Simulation summary

Ta substituting for W (next to 4 Mo and 4 W) in WMo (C2/m) (1 in 12) was studied in PBEsol, where its density of states within about 0.4 eV of the Fermi level equals 0.542 states/eV per atom.

Within MACE-MPA-0+D3(BJ) (machine-learned potential), S3Sb4Te3 (Cm) (remark: without LO-TO splitting) is found to have a highest zone-center phonon of 238 cm⁻¹.

The (11-20) surface of AgSnTeSe (R3m) (4.2 Å film) was studied in WC, where its work function equals 4.98 eV.

Within PBEsol, the (101) surface of NaInTe2 (I4/mcm) (5.4 Å film) is found to have an ionization energy of 4.30 eV.

AlInO5P (P1) was studied in PBEsol, where its volume equals 11.5 Å³ per atom.

The point defect V_Al^{0} in alpha-AlCaF5 (28-site supercell, all Δμ = 0 relative to the elemental phases) was studied in SevenNet-l3i5 (machine-learned potential), where its formation energy equals 16.21 eV.

The (10-10) surface of FePd (P63/mmc) (7.0 Å film) was studied in SevenNet-0 (machine-learned potential), where its surface energy equals 1.48 J/m².

Within PBEsol, the (100) surface of BaCdFP (P4/nmm) (slab thickness = 6.4 Å) is found to have an ionization energy of 3.74 eV.

The (11-20) surface of GaAlNP (P3m1) (3.5 Å film) was studied in r2SCAN, where its electron affinity equals 3.10 eV.

Within rVV10, AlBP2 (C2/m) is found to have a density of states within about 0.4 eV of the Fermi level of 0.050 states/eV per atom.

Within PBE, the (10-10) surface of C2SiTi (P6_3mc) (slab thickness = 13.8 Å) is found to have an electron affinity of 2.99 eV.

The (111) surface of Cl6Cs2Sn (Fm-3m) (slab thickness = 11.5 Å) was studied in LDA, where its mean distance to the nearest neighbour equals 2.666 Å, its distance between the film's outermost nuclei equals 8.590 Å and its shortest distance between two atoms equals 2.423 Å.

The point defect Ti_Hf^{0} in HfNTi (Cmmm) (24-site supercell, all Δμ = 0 relative to the elemental phases) was studied in WC (remark: doubtful: it includes the strain energy of another functional's geometry), where its formation energy equals 0.19 eV.

Within PBE, a (101) film of PdZn (about 9 Å thick, with Hg for the outermost Zn) is found to have a work function of 4.58 eV.

Within r2SCAN, a neutral Rh interstitial in Rh2As (Fm-3m) (24-atom cell) is found to have a density of states within about 0.4 eV of the Fermi level of 0.376 states/eV per atom.

C2GeSi (P-4m2) was studied in GFN1-xTB (tight binding), where its shear modulus (Hill average) equals 123.7 GPa, its Young's modulus (Hill average) equals 303.2 GPa, its energy of mixing from SiC and GeC in the F-43m structure equals -76.67 meV/atom, its Poisson's ratio (Hill average) equals 0.226, its longitudinal speed of sound in a polycrystal equals 8.910 km/s and its transverse speed of sound in a polycrystal equals 5.301 km/s.